Calculated properties

| crystal | symmetry | case | lab value | method | remark | result |
|---|---|---|---|---|---|---|
| ordered W0.5Mo0.5Se2 | C2/m, No. 12 | - | - | MACE-MPA-0 (machine-learned potential) | doubtful: it includes the strain energy of another functional's geometry | formation energy per atom -0.60 eV/atom |
| VRu3Zr3Si2 | P-62m, No. 189 | - | - | PW91 | doubtful: it includes the strain energy of another functional's geometry | mixing enthalpy with respect to P-62m ZrRuSi and P-62m ZrRuV -35.87 meV per atom |
| Ta4ZrC5 | I4/m, No. 87 | neutral V_Ta, 30-site supercell, all Δμ = 0 relative to the elemental phases | - | PBE | doubtful: it includes the strain energy of another functional's geometry | formation energy 4.64 eV |
| 2H-silicon carbide | P63mc, No. 186 | neutral Li_i, biaxially strained by -0.75% in the (0001) plane, cell of 48 atoms | undoped SiC (2H, P63mc): band gap = 3.3 eV (indirect) | r²SCAN | - | computed largest eigenvalue gap in the neighborhood of the Fermi level 2.542 eV; computed energy gap between occupied and unoccupied states 0.000 eV |